First-principles data

r2SCAN+rVV10 predicts that F adsorbed on clean Cu(110), coverage 22.3 nm⁻² (surface unit cell of 0.72 nm²) (remark: a rebuilt layer, which a real surface needn't reach) has a number of broken back bonds per cell of 24.
r2SCAN+rVV10 predicts that N adsorbed on clean Al(111), coverage 14.5 nm⁻² (surface unit cell of 0.83 nm²) (remark: a rebuilt layer, which a real surface needn't reach) has a number of broken back bonds per cell of 18.
r2SCAN+rVV10 predicts that Si(100)-p(2×2) + 6.8 Cl/nm², adsorbed on the bare buckled-dimer surface (surface unit cell of 1.18 nm²) has a number of broken back bonds per cell of 0.0.
r2SCAN+rVV10 gives hydroxylated α-Al2O3(0001) (15.3 nm⁻² bridging OH) with 2.9 nm⁻² adsorbed HF (surface unit cell of 1.37 nm²) (remark: a rebuilt layer, which a real surface needn't reach) a number of broken back bonds per cell of 8.
r2SCAN+rVV10 predicts that a-HfO2 (initially 6.7 OH/nm²) with 1.7 OH/nm² replaced by Cl (surface unit cell of 1.20 nm²) (remark: a rebuilt layer, which a real surface needn't reach; one patch of a glass that a learned potential made) has a number of broken back bonds per cell of 1.